Calculated properties

3-atom Rh cluster on the Mo(110) surface, lowest-energy structure found, unreacted with the surface / r²SCAN+rVV10 (remark: this method missed its lab check) / binding energy per atom against isolated adatoms (positive if bound): 0.10 eV / energy to detach one atom as an isolated adatom: 0.23 eV / energy per atom relative to the bulk metal: -0.30 eV / binding energy per atom against free atoms (positive if bound): 6.09 eV